| Compound | Symmetry | Functional | Remark | Mixing energy relative to BiAs3S6 and BiP3S6 in the P21/m structure [meV/atom] |
|---|---|---|---|---|
| As3Bi2P3S12 | Pm | MS1 | doubtful: it includes the strain energy of another functional's geometry | 2.517 |